{"formula": "silanol-terminated SiO2(101) in the α-cristobalite structure, αOH = 4.9 OH/nm² (single silanols only)", "case": "reaction O-TaCl4* + NH3 → O-TaCl3(NH2)* + HCl (co-reactant's ligand exchange; following O-H* + TaCl5 → O-TaCl4* + HCl; the grafted Ta is bonded to one O and one OH of the surface), periodic surface cell, 1.63 nm²", "xc": "RPBE//r2SCAN+rVV10", "remark": "not checked against measurements", "adsorption energy before reaction (negative if bound) [eV]": -1.17, "reaction energy (from the separated reactants to the separated products) [eV]": 0.06, "reaction energy (from the separated reactants to the separated products, at the best site found) [eV]": 0.38, "reaction energy (from the separated reactants to the adsorbed products, before desorption) [eV]": 0.28, "desorption energy of the gaseous product [eV]": -0.22}
{"formula": "Si(110):H (1 H per top Si)", "case": "etch step (*Si)(*SiH)2SiH + HBr(g) → (*Si)(*SiH)SiHBr + *SiH2 (HBr breaking the Si-Si chain bond), supercell cross-section 1.25 nm²", "xc": "rev-vdW-DF2//r2SCAN+rVV10", "remark": "not checked against measurements", "adsorption energy before reaction (negative if bound) [eV]": -0.17, "reaction energy (from the separated reactants to the product) [eV]": 0.09}